DFT results

crystal	symmetry	system	functional	remark	result
Pca2₁ ZrO₂ with 6.25% La on cation sites, compensated by vacancies on 1.56% of O sites	-	coherently strained (001) film, -1% biaxial, disorder represented by one Zr₃₀La₂O₆₃ quasirandom cell, single ferroelectric domain, 1-axis long, 3-axis parallel to the fluorite-referenced polarization	DFT (PBEsol)	not checked against measurements	stiffness tensor element c44 78 GPa; stiffness tensor element c55 77 GPa; stiffness tensor element c66 110 GPa
bare Cu(111) slab	-	benzaldehyde adsorbed, slab cell with a surface area of 0.88 nm²	transition-state theory on r2SCAN+rVV10	-	Arrhenius activation energy of molecular desorption at 250 °C 1.08 eV; base-10 logarithm of the Arrhenius A factor for non-dissociative desorption in s⁻¹ at 250 °C 17.9; log10 of the molecular desorption rate constant in s⁻¹ at 150 °C 5.0; log10 of the molecular desorption rate constant in s⁻¹ at 250 °C 7.5; log10 of the molecular desorption rate constant in s⁻¹ at 350 °C 9.2; log10 of the molecular desorption rate constant in s⁻¹ at 450 °C 10.3
the reaction 2 Ru(acac)2(CO)2(g) + 9 SiH2Cl2(g) → Ru2Si3(s) + 6 SiCl2(g) + 6 C2H2(g) + 12 CO(g) + 14 H2(g) + 6 HCl(g)	-	acac: acetylacetonate	ωB97M(2) with measured sublimation enthalpies and rev-vdW-DF2's formation energy of the solid	the same calculation in ωB97M-V missed its lab check	ΔrH(298 K) 34.76 eV
monoclinic P21/c ZrO₂ co-doped with Y (6.25%) and Nb (6.25%) on the cation sublattice	-	on a (001) polar-phase template at 0% epitaxial strain, in its own energetically favored orientation, one Zr₂₈Y₂Nb₂O₆₄ quasirandom configuration	HSE06 on r2SCAN+rVV10 geometries	not checked against measurements	E_HOMO − E_HOMO(polar Pca2_1 film), anion-aligned -0.08 eV; ΔE_CBM vs polar Pca21 film (anion alignment) -0.09 eV
Cu substituting for Sc at the coincidence interface of Al3Sc(111) with two sheets of graphene	-	substituting on the most open Sc site, one solute atom per 0.87 nm², matched at 3:16 surface cells, rotated by 30°, graphene strained by 1.8% and 1.8%	r2SCAN+rVV10	not checked against measurements; an idealized interface, with no sites tried inside the graphene	E_seg vs. substitutional solute in bulk Al₃Sc (E_seg < 0: segregation favored) -0.59 eV
Ru	P6₃/mmc	I1 stacking fault on (0001), 2% biaxial tensile strain in the plane	r2SCAN meta-GGA	rough	expansion normal to the fault plane 0.04 Å
surface-hydroxylated alpha-Al₂O₃(0001) with bridged OH groups at an areal density of 15.3 nm⁻²	-	ordered monolayer of the silanetriol C12H28O3Si (O-H* + R-Si(OH)3 → O-Si(OH)2R* + H2O, R = dodecyl), 5.11 × 10¹⁴ molecules/cm², 1 per cell	rev-vdW-DF2	not checked against measurements; the silanes aren't cross-linked	energy of reaction per attached molecule starting from the unfunctionalised substrate and the gas (negative if downhill) -0.88 eV; grafting energy per unit area from the vapour onto the ungrafted surface (negative = favourable) -4.5 eV/nm²
loss of one Cl atom from adsorbed Al(CH₃)Cl₂ to the Mo(321) surface, leaving Al(CH₃)Cl* and Cl*	-	-	RPBE//rev-vdW-DF2	the saddle is mainly another motion than the bond's breaking; further bonds break past the saddle; the top lies below the separated reactants or products	activation energy (Ea) relative to the adsorbed reactant state -0.05 eV; Ea,app (from the gas-phase reactant) -1.87 eV
oxygen vacancy with incorporated hydrogen near the interface of amorphous SiO₂ on amorphous InGaZnO₄, model 2	-	0.4 Å deep in a-SiO₂, measured from interface 1	r2SCAN meta-GGA	one site in one model; the passivant doesn't stay bonded at the defect; its depth differs with its charge; this method missed its lab check	O-H bond length, charge state +3 0.982 Å; O-H stretch harmonic vibrational frequency in the +3 charge state 3382 cm-1; anharmonically corrected O-H stretching frequency, q = +3 3103 cm-1; harmonic ω(O-D) at charge state +3 2462 cm-1; anharmonic fundamental O–²H stretch wavenumber, charge state +3 2315 cm-1
neutral Xe atom interacting with a neutral Re atom in vacuum	-	lowest electronic state found, head-on collision, vs. center-of-mass energy	scalar-relativistic ωB97M-V	not checked against measurements	apsis of the collision at 300 eV 1.020 Å; apsis of the collision at 1000 eV 0.760 Å; apsis of the collision at 3000 eV 0.559 Å
m-HfO₂	-	v_O–In_Hf center, charge +2, spin 1/2, on the O site with 3 Hf at a mean 2.08 Å, about C1 symmetry, nucleus: Hf with 7 O at 2.04 to 2.27 Å, 2.27 Å from the atom with the most spin	HSE06 hybrid DFT	the isotropic part lacks core polarization	¹⁷⁷Hf Fermi contact hyperfine interaction -17.2 MHz; ¹⁷⁷Hf anisotropic hyperfine parameter b (A∥ = a + 2b) -0.71 MHz
diamond cubic Si	Fd-3m	Al on Si's site, charge -1, no free-carrier scattering	r2SCAN + T-matrix and Boltzmann transport	this method missed its lab check on dopants that give free carriers	critical defect concentration for a 10% drop in κL at room temperature 4.7e+19 cm^-3